| formula | symmetry | system | functional | remark | E_f [eV] |
|---|---|---|---|---|---|
| rhombohedral NiTiSi₄ | R3̄m, #166 | neutral point defect Ti_Si (7-fold site), 24-atom cell, from the pure elements | LAK | doubtful: it includes the strain energy of another functional's geometry | 1.9 |
| triclinic NaBH₈O₇ | P1̄, #2 | neutral point defect V_H (site 2 of 8), 34-atom cell, from the pure elements | PBE+D3(BJ) | - | 3.0 |
| In3Al5P8 | Cm | neutral Al-on-P antisite (site 7 of 8), 32-atom cell, from the pure elements | PET-OMat-S (machine-learned potential) | - | 3.5 |
| orthorhombic Ge₂SnSiO₈ | Immm, #71 | neutral point defect V_O (next to 1 Ge, 1 Si and 1 Sn), 36-atom cell, from the pure elements | r²SCAN | doubtful: it includes the strain energy of another functional's geometry | 5.0 |
| Ti₂CGe MAX phase | - | neutral point defect V_Ge, 32-atom cell, from the pure elements | r²SCAN | doubtful | 2.3 |
| rhombohedral NbTaCN | R3m, #160 | neutral point defect V_C, 28-atom cell, from the pure elements | r²SCAN | doubtful: it includes the strain energy of another functional's geometry | 0.7 |
| TiCrC2 | R-3m | neutral Cr-on-Ti antisite, 28-atom cell, from the pure elements | GGA-PBEsol | doubtful | 2.3 |
| Mo4SSe7 | P3m1 | neutral Se vacancy (site 1 of 7), 36-atom cell, from the pure elements | rev-vdW-DF2 | - | 2.9 |
| 1T-hafnium disulphide | P3̄m1, #164 | neutral point defect Hfᵢ, under -3% of biaxial strain in the (0001) plane, 27-atom cell, Hf-rich | PBE+D3(BJ) | - | -1.5 |
| AlB2-type yttrium diboride | - | neutral point defect Hᵢ, 24-atom cell, Y-rich | WC | - | -0.1 |
| orthorhombic W₃NbSe₈ | Pmm2, #25 | neutral point defect V_Se (site 4 of 4), 24-atom cell, from the pure elements | rev-vdW-DF2 | - | 2.8 |
| trigonal AlIn₂N₃ | P3m1, #156 | neutral point defect Oᵢ, 24-atom cell, from the pure elements | GGA-PBEsol | - | -0.4 |
| WMoSTe3 | P3m1 | neutral Te vacancy (site 3 of 3), 24-atom cell, from the pure elements | rev-vdW-DF2 | - | 2.6 |
| cubic In₂AgNa₃ | Fd3̄m, #227 | neutral point defect V_In, 24-atom cell, from the pure elements | SevenNet-l3i5 (machine-learned potential) | - | 0.7 |
| rhombohedral Ta₃HfC₄ | R3̄m, #166 | neutral point defect V_Hf, 32-atom cell, from the pure elements | GGA-PBE | - | 5.9 |
| B2 TiRu | Pm-3m | neutral Ti-on-Ru antisite, 32-atom cell, Ti-rich | GGA-PBE | - | 0.3 |